Compound; Space group; System; Theory; Result
SrSn3S4; Pm; -; r2SCAN+rVV10; "hole mass along the b-axis 0.27 m0; hole effective mass at 15° from [101] 0.51 m0; hole effective mass at 2° from [10−1] 3.0 m0"
NaBa2OsO6; Fm-3m; -; r2SCAN meta-GGA; "Bader partial charge averaged over Na sites 0.87 e; Bader partial charge averaged over Ba sites 1.62 e; Bader partial charge averaged over Os sites 2.74 e; Bader partial charge averaged over O sites -1.14 e"
Hf3Ru4Sn; Pmmm; -; r2SCAN meta-GGA; "average Bader volume of Hf 12.6 Å³; average Bader volume of Ru 19.9 Å³; average Bader volume of Sn 16.5 Å³"
Ti6TaSn; Amm2; -; r2SCAN meta-GGA; "number of electrons in occupied 5p states per Sn atom 3.3; occupied Sn 5p band centre relative to EF -3.28 eV"
Sn6As2TeSe3; C2/m; 119Sn Mössbauer resonance; r2SCAN+rVV10; site-averaged isomer shift δIS (CaSnO3 or SnO2 reference) 3.19 mm/s
Co2Pt; I41/amd; -; r2SCAN meta-GGA; "ρλ product along the least favorable axis 13.2 ×10⁻¹⁶ Ω m²; current spin polarization 39 %"
Pb(NH3)2F2; C2/m; -; r2SCAN+rVV10; "effective electron mass at 2° to the c direction 0.55 m0; electron effective mass along b 0.64 m0; electron effective mass at 2° from the normal to the bc plane 1.2 m0"
La2Pt8Sb; Amm2; -; r2SCAN meta-GGA; "C_abs/V of a small sphere in water (400–700 nm) 16 μm²/μm³; C_abs/V of a small sphere in water (700–1350 nm) 4.3 μm²/μm³"
Rb3Tl2AgCl6; C2/m; -; r2SCAN + SOC; "valence-band spin splitting 0.00 meV; valence-band spin-splitting coefficient α 0.00 eV Å; energy separation of the spin-split conduction bands 0.00 meV; spin-splitting parameter α of the conduction band 0.00 eV Å"
Sr4AgZn; P4/mmm; -; r2SCAN meta-GGA; calculated VBM–CBM gap 0.00 eV
Tl2Mg(SO4)2·6H2O; P21/c; -; r2SCAN meta-GGA; "hole effective mass at 19 degrees from the direction perpendicular to the ab plane 5.1 m0; hole mass along the b-axis 7.9 m0; mh* (19° from a) 7.9 m0"
C3H6MnN4O4; Pca21; -; r2SCAN+rVV10; electron band mass 5.70 m0
RbY(SeO3)Cl2; P-1; -; r2SCAN + SOC; "valence-band spin splitting 0.00 meV; valence-band spin-splitting coefficient α 0.00 eV Å; energy separation of the spin-split conduction bands 0.00 meV; spin-splitting parameter α of the conduction band 0.00 eV Å"
K2ZrI2Br4; C2/m; -; r2SCAN+rVV10; occupied Br 4p band centre relative to the VBM -1.75 eV
AgInTeS4; Imma; -; HSE06 hybrid DFT; "calculated minimum vertical gap between the valence and conduction bands 1.49 eV; bandgap calculated with spin–orbit coupling (SOC) 1.16 eV; calculated smallest direct gap including spin–orbit coupling (SOC) 1.43 eV"
BaZrTe3; Pnma; -; r2SCAN shifted to the HSE06 gap + SOC; "refractive index along the a axis at 589 nm 3.33; refractive index nb at 589 nm 3.99; index of refraction for c-polarized light (589 nm) 3.59"
Ag5Sb; C2/m; -; r2SCAN meta-GGA; "zz component of the Sb electric-field-gradient tensor in its principal axis system -3.77 ×10²¹ V/m²; electric field gradient asymmetry η at the antimony nucleus 0.06; modulus of the antimony nuclear quadrupole coupling e²Qq/h 49.5 MHz; highest nuclear quadrupole resonance frequency of antimony 14.9 MHz"
Li2BaHfCl8; C2/m; -; r2SCAN+rVV10 shifted to the HSE06 gap; "n(0) 1.75; ε_inf 3.07; n(589 nm) 1.78; Δn (long-wavelength limit) 0.049; double refraction for 589 nm light 0.055; Abbe's number 34"
BaInGeF; P4/nmm; -; r2SCAN+rVV10; "width of the hyperbolic region 0.49 eV; average interband contribution to Im(ε) in the 800–2500 nm range 0.49"
CuMg2WO6; P1; -; r2SCAN shifted to the HSE06 gap; "n(0) 2.01; ε_inf 4.05; n(589 nm) 2.08; Δn (long-wavelength limit) 0.207; double refraction for 589 nm light 0.248; Abbe's number 18"
Ba6Mg23; Fm-3m; -; r2SCAN meta-GGA; density of states at the Fermi energy 0.63 per eV per atom
Ba3CaGe2O6; P-3m1; -; r2SCAN meta-GGA; "number of electrons in occupied 5p states per Ba atom 5.9; occupied Ba 5p band centre relative to the VBM -12.23 eV; number of electrons in occupied 4s states per Ge atom 1.2; occupied Ge 4s band centre relative to the VBM -5.46 eV; number of electrons in occupied 4p states per Ge atom 1.6; occupied Ge 4p band centre relative to the VBM -2.97 eV"
Ti2NbV; F-43m; -; r2SCAN + SOC; "Nb orbital magnetic moment (spin quantization axis along a) -0.007 μB; V orbital magnetic moment (spin quantization axis along a) -0.033 μB"
HfVGe; P4/nmm; -; r2SCAN meta-GGA; Fermi-level DOS including spin-orbit effects 0.40 per eV per atom